| Formula | Theory | Remark | Transition-state energy relative to the separately adsorbed reactants [eV] |
|---|---|---|---|
| surface reaction H2O(ads) + I(ads) → HI(ads) + OH(ads) on Ru(0001) | optB88-vdW//rev-vdW-DF2 | the same calculation in rev-vdW-DF2 missed its lab check; the top lies below the separated reactants or products | 1.80 |
| the reaction CH3* + O* → CH2* + OH* on Mo(110) | optB88-vdW//rev-vdW-DF2 | the same calculation in rev-vdW-DF2 missed its lab check | 1.45 |